First-principles data

With B2GP-PLYP-D3(BJ)//ωB97X-D3(BJ), we obtain for gaseous CHBrI (name: bromoiodomethyl radical) (remark: not checked against measurements) a first vertical ionization energy of 7.94 eV, a vertical electron affinity of 0.71 eV, an EA_adiab of 1.73 eV and an anion vertical electron detachment energy (VEDE) of 2.65 eV.
Calculations on gaseous Ru(NH2) (name: amidoruthenium) with ωB97M-V//ωB97X-D3(BJ) (remark: not checked against measurements) yield a first vertical ionization energy of 7.29 eV and a first adiabatic ionization energy of 7.30 eV.
Calculations on gaseous PH2(iPr) (name: isopropylphosphine) with PBE0-D3(BJ)//ωB97X-D3(BJ) yield a first vertical ionization energy of 9.17 eV.
Calculations on gaseous RuH2(PF3)4 (name: dihydridotetrakis(trifluorophosphine)ruthenium) with ωB97M-V//ωB97X-D3(BJ) (remark: not checked against measurements) yield a first vertical ionization energy of 10.36 eV, a first adiabatic ionization energy of 9.02 eV, an EA_adiab of 0.65 eV and an anion vertical electron detachment energy (VEDE) of 3.50 eV.
With ωB97M-V//ωB97X-D3(BJ), we obtain for gaseous TiCl3(NHMe) (name: trichloro(methylamido)titanium) (remark: not checked against measurements) a first vertical ionization energy of 9.88 eV, a vertical electron affinity of 1.77 eV and an EA_adiab of 2.36 eV.
Calculations on gaseous RuCl(NH2) (name: amidochlororuthenium) with CCSD(T)//ωB97X-D3(BJ) (remark: not checked against measurements) yield a first vertical ionization energy of 8.80 eV, a first adiabatic ionization energy of 8.46 eV, a vertical electron affinity of 1.87 eV and an EA_adiab of 1.95 eV.
Calculations on gaseous AlF3(SMe2) (name: (dimethyl sulfide)trifluoroaluminium) with r²SCAN-D4//ωB97X-D3(BJ) (remark: not checked against measurements) yield a first vertical ionization energy of 10.63 eV, an adiabatic ionization energy (cation is a weakly bound complex of fragments) of 9.43 eV, an adiabatic EA (anion relaxes to weakly associated fragments) of 1.00 eV and an anion VDE (anion is a weakly bound complex of fragments) of 4.32 eV.
With r²SCAN-D4//ωB97X-D3(BJ), we obtain for gaseous ZnEt(NHMe) (name: ethyl(methylamido)zinc) (remark: not checked against measurements) a first vertical ionization energy of 7.79 eV and a first adiabatic ionization energy of 7.59 eV.